First-principles data

CsHo3Te5 (Pnma) / r2SCAN+rVV10 / mean Bader charge (Cs) 0.80 e / mean Bader charge (Ho) 1.78 e / mean Bader charge (Te) -1.22 e
Ir2SnSi2 (I4/mmm) / DFT (r2SCAN) / mean Bader charge (Ir) -2.23 e / mean Bader charge (Sn) 0.60 e / mean Bader charge (Si) 1.93 e
tetragonal BaHfOS$_2$ (P4/mmm) / DFT (r2SCAN) / mean Bader charge (Ba) 1.53 e / mean Bader charge (Hf) 2.46 e / mean Bader charge (O) -1.34 e / mean Bader charge (S) -1.32 e
Rh3Cu5 (R-3m) / DFT (r2SCAN) / mean Bader charge (Rh) -0.26 e / mean Bader charge (Cu) 0.16 e
Ta6W5Fe (Immm) / DFT (r2SCAN) / mean Bader charge (Ta) 0.72 e / mean Bader charge (W) -0.75 e / mean Bader charge (Fe) -0.59 e
rhombohedral MgIn$_8$Ga$_6$ (R$\bar{3}$) / DFT (r2SCAN) / mean Bader charge (Mg) 1.42 e / mean Bader charge (In) 0.15 e / mean Bader charge (Ga) -0.44 e
Sr2MnPd3Ge4 (P-4m2) / DFT (r2SCAN) / mean Bader charge (Sr) 1.40 e / mean Bader charge (Mn) 0.56 e / mean Bader charge (Pd) -0.76 e / mean Bader charge (Ge) -0.27 e
tetragonal Pd$_2$AgZn$_2$ (P4/mbm) / DFT (r2SCAN) / mean Bader charge (Pd) -0.45 e / mean Bader charge (Ag) 0.07 e / mean Bader charge (Zn) 0.42 e
rhombohedral AgAlSiO$_4$ (R3c) / DFT (r2SCAN) / mean Bader charge (Ag) 0.68 e / mean Bader charge (Al) 2.59 e / mean Bader charge (Si) 3.34 e / mean Bader charge (O) -1.65 e
orthorhombic Zr$_4$IrCu (Cmmm) / DFT (r2SCAN) / mean Bader charge (Ir) -2.27 e / mean Bader charge (Cu) -0.97 e
tetragonal ZrNbW$_6$ (P4/mmm) / DFT (r2SCAN) / mean Bader charge (Zr) 1.23 e / mean Bader charge (Nb) 0.78 e / mean Bader charge (W) -0.33 e
Sr2Ag4AuGa3 (P-4m2) / DFT (r2SCAN) / mean Bader charge (Sr) 1.43 e / mean Bader charge (Ag) -0.52 e / mean Bader charge (Au) -0.71 e / mean Bader charge (Ga) -0.03 e